Calculated properties

According to HSE06, an added S atom (bonded to 1 H at 1.34 Å and 1 Si at 2.11 Å with an angle of 95°; 2.8 Å into the amorphous SiO2 from the interface) at a Si dangling bond (backed by two O and one Si) with added SH (charge 0; 2.1 Å into the amorphous SiO2 from the interface) in a stack of SiO2-covered Si(110) (remark: one small model of the interface) has an intrinsic-atomic-orbital (IAO) charge of S (ground state) of -0.28 e.